crystal	symmetry	case	method	result
LiLu2NbO6	P21/c	-	PBEsol	E$_{form}$ -3.1 eV/atom
CaPbSn$_2$Te$_4$	No. 74	Imma ordered phase, 62% dissimilar pairs	HSE03	calculated bandgap 0.4 eV